Simulation summary

* aqueous conversion of [Mn(NH3)3(H2O)3]²⁺ (octahedral, sextet) to [Mn(NH3)3(H2O)]²⁺ (tetrahedral, sextet), balanced by liquid water: PBE0-D3(BJ)/SMD//B3LYP-D4 with no outer waters (remark: not checked against measurements) standard Gibbs energy change at 25 °C 12.9 kJ/mol
* the aqueous conversion of [Ni(C2H4NO2)2(H2O)2] (octahedral, triplet, ligand bound by 2 amine N and 2 carboxyl O) to [Ni(C2H4NO2)2] (square planar, singlet, ligand bound by 2 amine N and 2 carboxyl O), balanced by liquid water; ligand, in any protonation state: glycinate: ωB97M-V/SMD//B3LYP-D4 with no outer waters (remark: not checked against measurements) standard Gibbs energy change at 25 °C 46.3 kJ/mol